Calculated properties

crystal & symmetry & system & functional & remark & result \\
\hline
an adlayer of RhCp on Rh(111) & - & 1.01 nm² cell & RPBE//rev-vdW-DF2 & not checked against measurements & average formation energy per adsorbed species at 1.0 per square nanometre, referred to solid rhodium and the gases CH$_4$ and H$_2$ 6.22 eV; average formation energy per adsorbed species at 2.0 per square nanometre, referred to solid rhodium and the gases CH$_4$ and H$_2$ 6.46 eV; average formation energy per adsorbed species at 3.0 per square nanometre, referred to solid rhodium and the gases CH$_4$ and H$_2$ 6.62 eV; average formation energy per adsorbed species at 4.0 per square nanometre, referred to solid rhodium and the gases CH$_4$ and H$_2$ 6.85 eV \\
antipolar orthorhombic (Pbca) HfO2 with Si on 6.25% of the cation sites & - & clamped to the polar phase's (111) plane at +1% biaxial strain, in its own lowest orientation, one quasi-random Hf30Si2O64 cell & r2SCAN+rVV10 & - & average Bader charge of Si 3.27 e; average Bader charge of Hf 2.73 e; average Bader charge of O -1.38 e \\
the reaction cyclo[C(CH(CH3)2)CH2CH2C(CH3)CHCH]* → cyclo[C(CH(CH3)2)CHCH2C(CH3)CHCH]* + H* on Ru(10-11) & - & - & harmonic transition-state theory on RPBE//rev-vdW-DF2 & - & log10(k$_1$/s⁻¹), forward step, T = 200 °C 13.0; log10(k$_1$/s⁻¹), forward step, T = 300 °C 13.0; log10(k$_1$/s⁻¹), forward step, T = 400 °C 13.0; common logarithm of the rate constant of the back reaction in s⁻¹ per site, at 300 °C and unit coverages 7.5; log10 of the probability of reaction per surface impingement from the gas at 300 °C -1.3 \\
wurtzite AlN & P63mc & interstitial C, charge 0, Cs symmetry & HSE06 at r2SCAN's lattice & the ground state's spin is unsure & C-N bond distance at the defect site 1.303 Å \\
H$_3$O⁺-assisted HF attack on SiH$_2$(OH)–OSiH$_3$ (molecular model of hydrogen silsesquioxane) in water with cleavage of the Si–O bond & - & 3 further explicit waters, etchant at 1 mol/L, its parts already together, associative path & DLPNO-CCSD(T)/CBS//B3LYP-D4 plus ωB97M-V/SMD solvation & this method missed its lab check; in ωB97M-V/SMD it lies below a neighboring minimum, so is no barrier from that side & ΔG‡(TS2, H transfer) measured from the separated reactants at 25 °C 44.9 kJ/mol; Gibbs free energy of TS3 (H transfer) relative to the separated reactants at 25 °C 48.4 kJ/mol; Gibbs free energy of the fourth transition state (Si-O bond cleavage) relative to the separated reactants at 25 °C 23.5 kJ/mol \\
amorphous-phase Zn$_2$SiO$_4$ & - & reaction Si-O + H2O → Si-OH + H-O of one molecule with one Si-O bond, at one 1.65 Å bond picked as typical, with the attacked Si bonded to 4 O, and the leaving O to 1 Si and 2 Zn at angles of 117° and 134° to the bond & r2SCAN+rVV10 & a learned potential made the glass; other bonds change too; the highest of 2 saddles; rough, as the saddle's unstable mode wasn't resolved & zero-point correction to E$_{TS}$, with the free gas and the empty glass as reference 0.09 eV \\
β-silicon nitride & - & magnesium on the silicon site next to oxygen on the nitrogen site, charge 0, spin 1/2, on the N site with 3 Si at a mean 1.74 Å, about C1 symmetry, nucleus: Si with 4 N at 1.72 to 1.74 Å, 1.74 Å from the atom with the most spin, the lower in isotropic coupling's size of 2 such & r2SCAN on HSE06 geometries & - & ∫(ρ↑ − ρ↓) dV over the atom's Voronoi cell 0.003 electrons \\
gaseous BeH2 & - & name: beryllium dihydride & r2SCAN-D4//ωB97X-D3(BJ) & not checked against measurements & vertical IP 11.63 eV; AIE (cation is a loosely bound fragment complex) 10.24 eV \\
free-standing (001) slab of antipolar orthorhombic (Pbca) HfO$_2$ with 6 cation layers & - & indexed on a 10.0 × 5.2 × 5.0 Å cell, at -3% biaxial strain, bare & r2SCAN+rVV10 & the same calculation in HSE06 missed its lab check; the k-mesh can miss a band edge & depth of the bulk valence band maximum below the average of the two surface vacuum levels 7.34 eV \\
interstitial H at the coincidence interface of Si-terminated CoSi2(111) with β-Si3N4(0001) & - & one solute atom per 0.49 nm², matched at 4:1 surface cells, rotated by 0°, Si3N4 strained by -1.2% and -1.2% & GGA-PBEsol & the same calculation in r2SCAN missed its lab check; an idealized interface, with no sites tried inside the Si3N4; the fracture surfaces are metastable; includes a transfer of charge that parted faces wouldn't have & change in Griffith work of interfacial separation per solute atom (Rice-Wang, negative if embrittling), solute on the Si$_3$N$_4$ fracture surface -0.27 eV \\
α-quartz SiO2 & P3221 & Re on Si's site, net spin 2 μB at charge +1 and 1 μB at charge 0 & HSE06 hybrid DFT & from an extrapolated curve; such barriers missed their lab check, and real ones can be far lower & ΔE$_b$ for electron capture, q = +1 (classical, from potential energy curves along the configuration coordinate) 1.28 eV \\
amorphous In-Ga-Zn-O (In:Ga:Zn = 5:1:3) & - & H atom (of a hydroxyl; nearest O at 1.002 and 1.67 Å; its O has Zn at 2.03 Å (which has 3 O), In at 2.18 Å (5 O), In at 2.36 Å (6 O)) at interstitial H (charge -1; as a hydroxyl; nearest metals Zn at 2.4 Å, In at 2.6 Å, Zn at 2.6 Å, In at 2.7 Å and Zn at 2.9 Å) & r2SCAN meta-GGA & such values missed their lab check, which had only other elements; a learned potential made the glass; it may ionize in a larger cell; metals trap two of the electrons, and in HSE06 such forms are almost never as stable as charge +1; includes a lasting rearrangement of the glass & ²H quadrupolar coupling constant (C_Q) 0.189 MHz; EFG asymmetry parameter η 0.06 \\
short-circuited capacitor of tetragonal P4mm BaTiO$_3$(001) with Ru-terminated RuAl(001) electrodes & - & 16 cation planes thick, ending in TiO2 below and BaO above, CsCl-type RuAl strained to fit the film, abrupt single-domain model, at the top electrode & PBEsol with a finer k-mesh on r2SCAN+rVV10 geometries & the same calculation in r2SCAN+rVV10 missed its lab check; the electrode is strained by up to 5.9%; carriers spilled into the film in r2SCAN+rVV10, so barriers and fields reflect a pinned band edge, not the interface; includes any change in the interface's bonding & ferroelectric modulation of the electron barrier height (polarisation away from minus towards the electrode) 0.04 eV \\
gas-phase reaction Ni(allyl)Cp + SiH$_2$Cl$_2$ → NiHCp + SiHCl$_2$CH$_2$CHCH$_2$ & - & - & ωB97M-V//ωB97X-D3(BJ) & - & triplet-path quantum tunneling correction factor (Eckart method, highest TS, T = 100 °C) 1; triplet-path quantum tunneling correction factor (Eckart method, highest TS, T = 200 °C) 1; triplet-path quantum tunneling correction factor (Eckart method, highest TS, T = 300 °C) 1; triplet-path quantum tunneling correction factor (Eckart method, highest TS, T = 400 °C) 1 \\
gaseous SiFCl3⁺ & - & doublet, cation of: trichlorofluorosilane & ωB97X-D3(BJ) & - & Si Hirshfeld charge 0.54 e; F Hirshfeld charge -0.12 e; least positive chlorine partial atomic charge (Hirshfeld) 0.09 e; most positive Hirshfeld charge on a single Cl atom 0.24 e; Hirshfeld atomic spin population of silicon 0.01; Hirshfeld atomic spin population of fluorine 0.00 \\
IGZO (InGaZnO$_4$) & P2/m & interstitial hydrogen atom, Ga and Zn ordered in rows, charge +1, C1 but nearly Cs symmetry, local vibrational mode: the highest of 3, mainly a stretch of O-H & r2SCAN meta-GGA & - & H→D isotope shift of the defect's harmonic vibrational frequency -1000.3 cm⁻¹; harmonic frequency ratio r = ω(H)/ω(D) for deuterium substitution of the defect's hydrogen 1.377; Δω$_{harm}$ (¹⁶O → ¹⁸O at an O site 0.97 Å from the defect H) -10.8 cm⁻¹ \\
gas-phase reaction ZnH(SH) → ZnH + SH & - & - & a collision-limit estimate on ωB97M-V//PBE0-D3(BJ) & not checked against measurements & upper bound on log10(k∞/s⁻¹) at 200 °C -23.3; upper bound on log10(k∞/s⁻¹) at 300 °C -16.3; upper bound on log10(k∞/s⁻¹) at 400 °C -11.5 \\
elementary step C$_2$H$_5$* → CH$_3$CH* + H* on the Si-terminated (011) surface of PtSi (axes b < a < c) & - & - & harmonic transition-state theory on rev-vdW-DF2 & this method missed its lab check on barriers & log10(k$_1$/s⁻¹), forward step, T = 200 °C -5.1; log10(k$_1$/s⁻¹), forward step, T = 300 °C -2.0; log10(k$_1$/s⁻¹), forward step, T = 400 °C 0.2; common logarithm of the rate constant of the back reaction in s⁻¹ per site, at 300 °C and unit coverages 4.5 \\
NbSi2 & P6222 & interstitial Si & r2SCAN meta-GGA & not checked against measurements & activation volume of migration in the basal plane -1.3 Å^3; ν* (Vineyard), ⊥ c 18 THz; magnitude of the imaginary frequency at the saddle point for basal-plane migration 3.1 THz \\
otherwise H-passivated Si(001)-2×1 surface with rebonded SB steps & - & reaction SiF4(g) → SiF3* + F* (dissociative adsorption) at two neighbouring rebonded atoms at a step's foot (bare Si and bare Si), 4.73 nm² cell & r2SCAN+rVV10 & not checked against measurements & adsorption energy prior to reaction, negative for binding 0.14 eV; product energy referenced to the separated reactants -2.10 eV \\
CuAu-I ordered In$_{0.5}$Ga$_{0.5}$As & P$\bar{4}$m2 & gallium monovacancy, net spin 1 μB at charge -2 and 0 μB at charge -3 & HISS & such values missed their lab check & ΔE$_{rel}$ at q = -2, initial geometry q = -3 0.23 eV; S (q = -2, from the q = -3 geometry) 22; ħΩ (charge -2, -2/-3 configuration coordinate) 10 meV; ΔE$_{rel}$ at q = -3, initial geometry q = -2 0.41 eV; S (q = -3, from the q = -2 geometry) 35; ħΩ (charge -3, -2/-3 configuration coordinate) 11 meV \\
otherwise clean Si(001)-2×1, with one P atom just under the site & - & reaction Cl* + H* → HCl(g) (recombinative desorption) at neighbouring atoms of two dimers in one row (Si-Cl and Si-H), 2.36 nm² cell & r2SCAN+rVV10 & not checked against measurements & reaction energy including product desorption 2.93 eV \\
amorphous In-Ga-Zn oxide (In:Ga:Zn = 2:1:2) & - & O atom (bonded to 1 In, 1 Ga and 1 Zn; 2.60 Å from the defect) at interstitial H (charge -1; as a hydroxyl; nearest metals Zn at 2.6 Å, In at 2.7 Å, In at 2.7 Å, Zn at 2.9 Å and In at 2.9 Å) & r2SCAN meta-GGA & not checked against measurements; a learned potential made the glass; it may ionize in a larger cell; metals trap two of the electrons, and in HSE06 such forms are almost never as stable as charge +1; without the cell's charged background, about 0.2 eV higher per unit of positive charge; with the core hole its sign may differ & O 1s binding energy shift in the initial-state approximation, relative to the O mean in the pristine film 0.19 eV; initial-state O 1s core-level binding energy shift relative to the same atom in the defect-free structure -0.21 eV \\
gallium arsenide (GaAs) & F$\bar{4}$3m & O_As at the As core of the 30° Shockley partial dislocation, Burgers vector 1/6⟨112⟩, line along ⟨110⟩, glide plane (111), core structure: glide set, with its core atoms paired along the line, one defect per 16.0 Å of line & r2SCAN meta-GGA & not checked against measurements & bulk defect level (+1/-1) above E$_v$ 0.71 eV \\